Calculations on WO3 (tungstic oxide) (No. 61) (+2% uniaxial strain along [001], other dimensions held) with DFT-PBE yield a mean distance to the nearest neighbour of 1.824 Å, a shortest distance from O to its first shell of neighbours of 1.792 Å and a longest distance from O to its first shell of neighbours of 1.920 Å.
With DFT-PBEsol, we obtain for 2H-carborundum (No. 186) (+2.4% biaxial strain in the (10-10) plane, other dimensions held) a mean distance to the nearest neighbour of 1.901 Å, a shortest distance from C to its first shell of neighbours of 1.901 Å and a longest distance from C to its first shell of neighbours of 1.939 Å.
Calculations on Cu2AgSn (No. 225) (on the lattice of Cu2NiSn) with DFT-PBEsol yield a mean distance to the nearest neighbour of 2.588 Å and a mean distance from the Ag site to its 8 nearest neighbours of 2.588 Å.
Calculations on Ti4TeS3 (No. 187) (+3% shear strain between [1-100] and [11-20]) with DFT (r2SCAN) yield a mean distance to the nearest neighbour of 2.512 Å, a shortest distance from Ti to its first shell of neighbours of 2.466 Å and a longest distance from Ti to its first shell of neighbours of 2.780 Å.
Calculations on ZrSSe (No. 156) (on the lattice of SnSSe) with PBE+D3(BJ) yield a mean distance to the nearest neighbour of 2.631 Å and a mean distance from the Zr site to its 6 nearest neighbours of 2.631 Å.
With DFT-PBEsol, we obtain for TaNb4C5 (No. 187) (on the lattice of TaNb4N5) a mean distance to the nearest neighbour of 2.216 Å and a mean distance from the C site to its 6 nearest neighbours of 2.216 Å.
Calculations on In8Se7S (No. 156) (+2.25% shear strain between [11-20] and [0001]) with PBE+D3(BJ) yield a mean distance to the nearest neighbour of 2.644 Å, a shortest distance from S to its first shell of neighbours of 2.568 Å and a longest distance from S to its first shell of neighbours of 2.569 Å.
With DFT-PBEsol, we obtain for TaTiSi2 (No. 47) (on the lattice of ZrTiSi2) a mean distance to the nearest neighbour of 2.695 Å and a mean distance from the Ta site to its 12 nearest neighbours of 2.828 Å.